crystal & space group & case & theory & remark & result \\
\hline
Ga1 N1 & - & cadmium–aluminum complex (Cd_Ga–Al_Ga), charge 0, spin 1/2, about Cs symmetry, nucleus: Ga with 4 N at 1.94 to 1.95 Å, 3.52 Å from the atom with the most spin & DD-PBE0 on HSE06 geometries & the isotropic part lacks core polarization & isotropic hyperfine parameter a(⁶⁹Ga) -15.2 MHz; dipolar hyperfine coupling T(⁶⁹Ga) (A∥ = A_iso + 2T) 0.41 MHz \\
clean W(110) & - & surface W atom (bonded to 10 W, and to N of the adsorbate; 0.1 Å above the adsorbate-free surface's top heavy atom; one of 4 alike) beside the adsorbed product of the step Ti(NMe2)3* → Ti(NMe2)2* + NMe2* (earlier: Ti(NMe2)4 dissociates at its bond to NMe2), coverage 0.88 × 10¹⁴ cm⁻² & RPBE ΔSCF on r2SCAN+rVV10 geometries & its lab check passed, but had no case like this; the product may have lower forms & binding energy of the W 4f7/2 photoemission line (zero at the Fermi level, calibrated using one measured line) 31.23 eV; W 4f7/2 binding energy shift relative to the substrate peak -0.16 eV \\
Cd1 Te1 & F-43m, No. 216 & under equibiaxial tensile strain in the (100) plane, relaxed along the normal & PBEsol & - & average in-plane true stress at 0.8% biaxial strain 0.32 GPa; average in-plane true stress at 2% biaxial strain 0.77 GPa; average in-plane true stress at 4% biaxial strain 1.45 GPa; average in-plane true stress at 6% biaxial strain 2.05 GPa; average in-plane true stress at 8% biaxial strain 2.58 GPa; average in-plane true stress at 10% biaxial strain 3.05 GPa \\
the Ir adatom on fcc Ir(210) & - & in a larger cell of 180 sites, ideal cut & PBEsol & the same calculation in r2SCAN missed its lab check; this ideal face wouldn't be stable in equilibrium & activation energy for migration along [001] 1.62 eV; hopping barrier across [001] 1.86 eV \\
Al–N bond cleavage in Al(OH)F(H2O)-NHAl(OH)2(H2O) (a cluster model of AlN) by HF2⁻ in aqueous solution & - & pathway with the entering group first bound to the metal, at 1 M etchant with 3 more explicit waters & PBE0-D3(BJ)/SMD//B3LYP-D4 & this method missed its lab check; includes the metal's uptake of water; the metal may hold too few waters; forms with a further bridge, which can be much lower, were left out & free energy of the pre-reaction complex with respect to the isolated reactants at 25 °C -14.3 kJ mol⁻¹; relative Gibbs energy of TS1 (Al-F bond forming and H transfer, 25 °C, separated reactants taken as zero) 11.3 kJ mol⁻¹; Gibbs free energy at 25 °C of intermediate Int1 (after the metal binds a new ligand other than water, before bond cleavage) referenced to the infinitely separated reactants -37.3 kJ mol⁻¹; ΔG_TS2 relative to the free reactants (Al-F bond forming, T = 25 °C) -6.5 kJ mol⁻¹; Gibbs free energy of the second intermediate (bond intact, new non-water ligand on the metal) relative to the separated reactants at 25 °C -55.5 kJ mol⁻¹; Gibbs energy ΔG of the post-reactive complex relative to the reactants at infinite separation (25 °C) -80.6 kJ mol⁻¹ \\
Si on C's site near the interface of nitrided SiO2 on the polar faces of 4H-SiC & - & 3.1 Å into the 4H-SiC from interface 2, the C face, (000-1), of 4H-SiC against nitrided SiO2, at a site bonded to 4 Si & HSE06 & one site in one model & net spin magnetic moment in charge state +1 1 μ_B; d(Si–C), shortest bond of the Si atom, q = +1 2.010 Å; IAO atomic charge of Si for the defect in charge state +1 0.01 e; highest Hirshfeld atomic spin density, on C, q = +1 0.51 μ_B \\
HfO2-on-silicon system with (001) substrate orientation & - & O atom (bonded to 1 H at 0.97 Å, 1 Si at 1.76 Å and 1 Hf at 2.22 Å; bonded to the added H; 0.8 Å into the amorphous HfO2 from the interface) at an O vacancy with added H (charge +3; 0.5 Å into the amorphous HfO2 from the interface) in a stack & PBEsol ΔSCF on HSE06 geometries & atoms' shifts narrowly missed their lab check; one small model of the interface; includes a wider rearrangement of the stack; atoms move off their sites; the passivant doesn't stay bonded at the defect & O 1s binding energy shift relative to the average inside the defect-free amorphous HfO2 2.84 eV; initial-state part of ΔE_B(O 1s) w.r.t. the mean E_B of interior sites in amorphous HfO2 with the defect absent 2.36 eV; final-state term in ΔE_B(O 1s), taking the interior mean of the defect-free amorphous HfO2 as zero 0.48 eV \\
GB diffusion of Bi in the Σ5 (210)[001] symmetric tilt GB of fcc Cu & - & - & PBEsol & the same calculation in r2SCAN missed its lab check & vacancy-mediated migration barrier of substitutional Bi on Cu sites along [001], as an Bi–vacancy pair 1.78 eV; vacancy-mediated migration barrier of substitutional Bi on Cu sites along [1-20], as an Bi–vacancy pair 2.00 eV \\
gaseous Al2(C17H32N3)2(OMe)2(Me)2 in the saturated vapor over solid Al2(C17H32N3)2(OMe)2(Me)2 (C17H32N3 has SMILES CCN(CC)C(=NC1CCCCC1)[N-]C1CCCCC1) & - & crystal of discrete molecules packed in C2/c, 2 f.u. in the primitive cell & rev-vdW-DF2 & this method missed its lab check on differences between like compounds; melting and decomposition are ignored; this method overstates metal-organics' vapor pressures, on average over tenfold; this functional's sublimation energies depend on the pseudopotentials & y_i at T_sat(1 Torr) 0.0024 \\
amorphous InGaZnO_x (In/Ga/Zn molar ratio 1/4/1) & - & In atom (neighbours O at 2.03, 2.05, 2.07 and 2.07 Å; nearest metal Ga at 3.15 Å; 4.77 Å from the defect) at an O vacancy (charge +1; the missing O was bonded to 3 Ga; nearest metals Ga at 1.8 Å, Ga at 2.1 Å, Ga at 3.0 Å, Zn at 3.1 Å and Ga at 3.5 Å) & LAK on r2SCAN geometries & not checked against measurements; a learned potential made the glass; the isotropic part lacks core polarization; this form is never the stable one in HSE06 & a_iso(¹¹⁵In) 163 MHz; weakest principal hyperfine coupling to the indium-115 nucleus 159 MHz; ¹¹⁵In hyperfine interaction along the principal axis of second-strongest coupling 160 MHz; A_max(¹¹⁵In) (hyperfine principal value of largest magnitude) 170 MHz \\
Si(SiH3)(OH)2-H + ClO⁻ reaction (aqueous Si-H oxidation, cluster model of Si) & - & 3 extra explicit H2O, [etchant] = 1 M, multistep oxidation pathway & LC-ωPBE-D3(BJ)/SMD//B3LYP-D4 & this method missed its lab check; the change with temperature is unreliable; only the oxidant's O transfer was searched, and its Cl transfer may be much faster & per-bond log10 TST rate (rate in s⁻¹) for 1 M etchant at T = 80 °C -2.0 \\
Ti & P6_3/mmc, No. 194 & unsupported (10-11) film with a thickness of 0.45 nm, made, 4 atomic layers thick, outermost Ti layer on each side 0.37 Å from the subsurface layer before relaxation & r2SCAN & not checked against measurements; magnetic here, unlike the bulk, perhaps spuriously & energy per atom relative to the bulk crystal at 0 K 0.853 eV per atom; excess energy normalized by the nominal surface area at 0 K 1.76 J/m² \\
GaAs (110) slab with every top Ga bonded to one OH and every top As to one H & - & etch step *Ga + *OH + HCl(g) + H2O(g) → *Ga-Cl + H2O(g) + H2O(g) (HCl turning OH into H2O, with H2O as the proton's relay), 1.35 nm² slab cell & r2SCAN+rVV10 & not checked against measurements; a better way to the gas may need less; a higher saddle may lie on the way; a lower path may exist; the saddle covers only a later part of the step; the saddle may be that of another motion; the surface is metastable, as it has a lower form & largest cumulative energy rise from any state to a later one on the reaction and desorption pathway 1.41 eV \\
hydroxylated monoclinic HfO2(-111), with 2.3 terminal OH and 2.3 bridging OH per nm² & - & O atom (in C9H21O3Ti; bonded to C and Ti, and to Hf of the surface; one of 2 alike) of the adsorbed product of the step O-H* + Ti(OiPr)4 → O-Ti(OiPr)3* + iPrOH, coverage 0.76 per nm² & r2SCAN ΔSCF on r2SCAN+rVV10 geometries & not checked against measurements; the product may have lower forms & core-level O 1s binding-energy shift relative to O bonded to C and Ti in gaseous Ti(OiPr)4 0.13 eV; initial-state part of the O 1s shift (relative to O bonded to C and Ti in gaseous Ti(OiPr)4) 1.15 eV \\
In1 P1 & - & scandium substituting for indium, lowest formation energy configuration for each q & DD-r2SCAN & - & defect relaxation volume for q = 0 1.4 Å^3; rate of change of formation energy with (001) in-plane biaxial tensile strain at charge 0 -6 meV/%; slope of defect formation energy vs. axial tensile strain, uniaxial stress in the [110] direction, q = 0 -3 meV/% \\
amorphous InGaZnO_x (In/Ga/Zn molar ratio 3/2/1) & - & In atom (bonded to 5 O; 2.70 Å from the defect) at interstitial H (charge -1; as H on metal; nearest metals Zn at 1.8 Å, In at 1.8 Å, In at 2.7 Å, Zn at 3.3 Å and Zn at 3.3 Å) & HSE06 on r2SCAN geometries & such values missed their lab check, which had only other elements; a learned potential made the glass; usually not the lowest form at this charge & ¹¹⁵In quadrupolar coupling constant C_Q 212 MHz \\
the intermediate in the aqueous oxidation of the Si-H bond of SiH(SiH3)2-H (a cluster model of silicon) by H2O2 & - & 2 further explicit waters, etchant at 1 mol/L, multistep oxidation; at this point: adduct & B3LYP-D4/C-PCM & - & Si–H distance to the leaving group 1.563 Å; internuclear separation R(Si–O) of the new bond 2.000 Å; angle subtended at the central atom by the added group and the leaving group 172 ° \\
Si-doped antipolar o-Hf0.5Zr0.5O2 (Pbca) with Si on 3.12% of cation sites and 3.12% of O sites vacant without charge compensation & - & σ = 0, single SQS configuration, Zr16Hf15SiO62 & PBEsol & not checked against measurements; an electronic state is unsure & relative energy (polar Pca2_1 phase = 0) -0.2 meV per formula unit \\
decomposition of adsorbed COH to adsorbed OH and adsorbed atomic carbon on Al/Co-terminated CoAl(110) & - & - & r2SCAN+rVV10//rev-vdW-DF2 & not checked against measurements; the slab's lower magnetic state isn't used & reaction energy with each species adsorbed separately -0.64 eV \\
hafnon (HfSiO4) & - & vanadium substituting for hafnium, charge 0, spin 1/2, about D2d symmetry, nucleus: Si with 4 O at 1.63 Å, 2.94 Å from the atom with the most spin, mean of 2 alike & DD-PBE0 on HSE06 geometries & the isotropic part lacks core polarization & isotropic hyperfine interaction with the ²⁹Si nucleus -2.74 MHz; anisotropic ²⁹Si hyperfine constant b (A∥ = a + 2b) -0.68 MHz \\
bare RuO2(110) & - & ordered monolayer of the phosphonic acid C8H19O3P (R-PO(OH)2 → RPO3H* + H*, R = octyl, H* on a surface anion), 5.1 molecules per nm², 2 per cell & rev-vdW-DF2 & this kind of calculation missed its lab check; r2SCAN+rVV10's magnetism here may be an artefact; not every molecule is bonded to the surface; protons moved, so the layer isn't quite the equation's product; without spin, though the layer may be magnetic & z_max(molecules) − z_max(uncoated surface), excluding H atoms 12.0 Å \\
the reaction MoOF4* → MoF4* + O* on Mo(110) precovered with 10.7 NH per nm² & - & 1.12 nm² cell & optB88-vdW//rev-vdW-DF2 & the same calculation in rev-vdW-DF2 missed its lab check on clean surfaces' barriers; the barrier may be too high, as the path starts above the reactants' lowest state; the layer rearranges into a higher form than its reference, and a lower one may exist; no saddle, and the path may rise further & barrier along the proposed path, relative to the adsorbed reactant 0.97 eV; barrier along the proposed path, relative to the gas-phase reactant -1.65 eV \\
H diffusion along the coincidence interface of Mo(110) with TiN(001) & - & coincidence-site match of 12:10 surface cells, θ = 26.2°, TiN strain -1.9%, -4.1% & PBEsol & the same calculation in r2SCAN missed its lab check; an idealized interface & interstitial H migration energy along [-111] 0.59 eV; interstitial H migration energy along [1-12] 0.59 eV \\
bare rutile SnO2(110) & - & ordered monolayer of the phosphonic acid C11H23O3P (R-PO(OH)2 → RPO3H* + H*, R = undec-10-enyl, H* on a surface anion), 2.33 molecules/nm², 1 per cell & optB88-vdW on rev-vdW-DF2 geometries & this kind of calculation missed its lab check; sensitive to the slab's thickness; such changes were mostly too negative; protons moved, so the layer isn't quite the equation's product & surface-dipole contribution to the work function change on coating (vacuum-level step, no band bending) -1.14 eV \\